According to scalar-relativistic PBE0, a free pair of neutral aluminum and platinum atoms (zero of energy at infinitely separated atoms, lowest electronic state obtained) (remark: not checked against measurements; lacks spin-orbit coupling, which matters here) has an interaction energy (0.9 Å apart) of 184.1 eV, an interaction energy (1 Å apart) of 116.3 eV, an interaction energy (1.1 Å apart) of 72.12 eV, an interaction energy (1.2 Å apart) of 44.36 eV, an interaction energy (1.3 Å apart) of 26.72 eV and an interaction energy (1.4 Å apart) of 15.36 eV.